crystal  space group  functional  density of states at the Fermi energy [per eV per atom]
Ca2CuGa2  C2/m  DFT-r2SCAN  0.49
Y2Pd2Al  C2/c  DFT-r2SCAN  0.59
CaAu2Al3  C2/m  DFT-r2SCAN  0.35
CoNiRh  P21/m  DFT-r2SCAN  0.94
ScTaRh6  Fm-3m  DFT-r2SCAN  0.58
La4Si3  I-43d  DFT-r2SCAN  0.029
LaFe10Si2  Immm  DFT-r2SCAN  0.58
Ca2Pt3CuSb4  P-4m2  DFT-r2SCAN  0.31